Calculated properties

formula & symmetry & functional & result & expt. \\
\hline
BeLuAsTe & P3m1, No. 156 & r²SCAN & G 47 GPa; modulus of elasticity 114 GPa & - \\
monoclinic Co4Al13 & C2/m & r²SCAN & theoretical density 4.09 g/cc; energy above the lowest-energy combination of other phases 5 meV atom⁻¹; cohesive energy Ec 4.20 eV/atom; N(EF) 0.31 per eV per atom & CoAl3.25 (alloy): density = 4.034 g/cm³ (X-ray) \\
ScSe2 & C2/m, No. 12 & r²SCAN & average volume per atom 23.2 Å^3/atom & - \\
TiO2 & C2/m & GGA-PBEsol & G 39 GPa; modulus of elasticity 100 GPa & TiO2 (P42/mnm): Young's modulus = 273 GPa (density 4200 kg/m3, read from graph); TiO2 (rutile, P42/mnm): shear modulus = 111 GPa \\
Ti4CoI3 & Amm2, No. 38 & r²SCAN & ρλ product 83.8 10⁻¹⁶ Ω m²; ρ0λ along the optimal transport axis 50.1 10⁻¹⁶ Ω m²; current spin polarisation (positive for majority spin) 52 % & - \\
BiSbSeS3 & C2/m, No. 12 & r2SCAN+rVV10 & bulk modulus K 33 GPa & - \\
Os3Ti2Sc (001) surface & P4/mmm, No. 123 & GGA-PBEsol & E_surf 2.74 J m-2 & - \\
In4O6F & P-43m & r2SCAN+rVV10 & magnetization M 0.09 Bohr magnetons per atom & - \\